hexagonal La2O3 in P-3m1, Si on La's site, charge 0, spin 1/2, about Cs symmetry, nucleus: La with 7 O at 2.37 to 2.84 Å, 3.92 Å from the atom with the most spin; HSE06 (remark: hardly checked against measurements for such a metal; this charge is never the stable one; probably depends on the cell's size; the orbital term is left out, and may be large; the isotropic part lacks core polarization); ¹³⁹La isotropic hyperfine coupling constant: -8.90 MHz; ¹³⁹La dipolar hyperfine term A_dip (A∥ = A_iso + 2A_dip): 2.76 MHz
alpha-Al2O3 in R-3c, La on Al's site next to La on Al's site, charge +1, spin 1/2, about C1 symmetry, nucleus: La with 10 O at 2.15 to 3.01 Å, part of the defect, 4.11 Å from the atom with the most spin; DD-PBE0 on HSE06 geometries (remark: the isotropic part lacks core polarization); ¹³⁹La isotropic hyperfine coupling constant: 55.5 MHz; ¹³⁹La dipolar hyperfine term A_dip (A∥ = A_iso + 2A_dip): 47.7 MHz